DFT results

| formula | symmetry | case | functional | remark | result | lab value |
|---|---|---|---|---|---|---|
| Ti2AlN | P63/mmc | - | BLYP | - | electronic DOS in a window of about ±0.2 eV centered on the Fermi energy 0.502 states/eV per atom | - |
| WHfC₂ | P6̄m2 | - | r2SCAN | - | resistivity ρ at 300 K 69.2 μΩ cm | - |
| Cu₃Al | Pm3̄n | lattice parameters set to Mo₃Al values | PBEsol | - | avg. NN distance r_NN 2.533 angstrom; average Cu-site bond length (14 nearest neighbors) 2.859 angstrom | - |
| half-Heusler NbFeBi | - | - | LDA | - | atomic volume 17.7 A^3/atom | - |
| PbNb₂O₆ (lead metaniobate) | P3̄1m | - | PET-OMAD-S (machine-learned potential) | without LO-TO splitting | maximum zone-center phonon frequency (no LO-TO splitting) 697 cm^-1 | - |
| Cu₂O (cuprous oxide) | Pn3̄m | (001) plane strained biaxially by -0.5% | PET-OMAD-S+D3(BJ) (machine-learned potential) | - | total energy per atom referenced to zero strain -0.031 meV/atom; average in-plane stress (tensile positive) 0.080 GPa | - |
| infinite-layer CaCuO₂ | - | under 5 GPa | PBE+D3 | - | electronic DOS in a window of about ±0.2 eV centered on the Fermi energy 0.176 states/eV per atom; Fermi velocity averaged over the Fermi surface 6.646 10⁵ m/s | - |
| CaZn2As2 | P-3m1 | - | PBE | - | computed E_g 0.39 eV | - |
| face-centered cubic lanthanum | - | (001) plane strained biaxially by +2%, remaining dimensions unchanged | PBE | - | electronic DOS in a window of about ±0.2 eV centered on the Fermi energy 2.006 states/eV per atom; Fermi velocity averaged over the Fermi surface 3.879 10⁵ m/s; isotropically averaged Drude plasma energy 4.992 eV; free-carrier plasma energy in the ab plane 4.987 eV; intraband plasma energy for polarisation parallel to the c axis 5.002 eV; orientationally averaged ρλ figure of merit 8.390 10⁻¹⁶ Ω m² | - |
| HgZnSSe | R3m | - | Stillinger-Weber (force field) | without LO-TO splitting | maximum zone-center phonon frequency (no LO-TO splitting) 425 cm^-1 | - |
| TiCuAl | P3m1 | - | EAM (force field) | - | lowest optical phonon frequency at Γ (imaginary shown as negative) 97.44 cm^-1 | - |
| hcp Li | P63/mmc | - | r2SCAN | - | phonon-limited in-plane resistivity ρ_ab at 300 K 9.261 μΩ cm; phonon-limited electrical resistivity ρ_c at 300 K 8.793 μΩ cm; electron-phonon mass enhancement parameter λ 0.363; electronic MFP λ_e (T = 300 K) 11.68 nm | Li (Im-3m): resistivity 8.47 μΩ cm (273 K, printed as conductivity), resistivity 9.26 μΩ cm (293 K); Li (phase not stated): electron–phonon coupling constant 0.4 (recommended thermodynamic lambda) |